{"formula": "Rb2NbI4Cl2", "sg": "C2/m", "xc": "r2SCAN+rVV10", "average Bader charge of Rb [e]": 0.85, "average Bader charge of Nb [e]": 1.87, "average Bader charge of I [e]": -0.58, "average Bader charge of Cl [e]": -0.63}
{"formula": "KBiTiO4", "sg": "No. 14", "xc": "r2SCAN meta-GGA", "average Bader charge of K [e]": 0.84, "average Bader charge of Bi [e]": 1.93, "average Bader charge of Ti [e]": 2.26, "average Bader charge of O [e]": -1.26}
{"formula": "Sr2Al3Ge4", "sg": "No. 64", "xc": "r2SCAN meta-GGA", "average Bader charge of Sr [e]": 1.32, "average Bader charge of Al [e]": 1.28, "average Bader charge of Ge [e]": -1.62}
{"formula": "Zr6BSb2", "sg": "No. 189", "xc": "r2SCAN meta-GGA", "average Bader charge of Zr [e]": 0.95, "average Bader charge of B [e]": -2.04, "average Bader charge of Sb [e]": -1.84}
{"formula": "BaLaMnH6", "sg": "No. 216", "xc": "r2SCAN meta-GGA", "average Bader charge of Ba [e]": 1.34, "average Bader charge of La [e]": 1.80, "average Bader charge of Mn [e]": 0.47, "average Bader charge of H [e]": -0.60}
{"formula": "Ba2CuF6", "sg": "Cmce", "xc": "r2SCAN+U", "average Bader charge of Ba [e]": 1.73, "average Bader charge of Cu [e]": 1.39, "average Bader charge of F [e]": -0.81}
{"formula": "rock-salt TiN", "sg": "No. 225", "xc": "r2SCAN meta-GGA", "average Bader charge of Ti [e]": 1.84, "average Bader charge of N [e]": -1.84}
{"formula": "Sr2Ga3Al4Si", "sg": "No. 115", "xc": "r2SCAN meta-GGA", "average Bader charge of Sr [e]": 1.36, "average Bader charge of Ga [e]": -1.75, "average Bader charge of Al [e]": 1.07, "average Bader charge of Si [e]": -1.72}